First-principles data

(11-20) HoInPd surface (P-62m), terminated by In over 2 Ho by r2SCAN -> work function 3.5 eV
Er3K4O8Sc (R-3m), Sc vacancy defect (VSc), in the growth regime where the defect forms most readily by r²SCAN with HSE06 band edges -> formation energy with Fermi level at valence band top (charge +1) 4.14 eV, formation energy with Fermi level at valence band top (charge -2) 6.96 eV, formation energy with Fermi level at valence band top (charge -3) 9.06 eV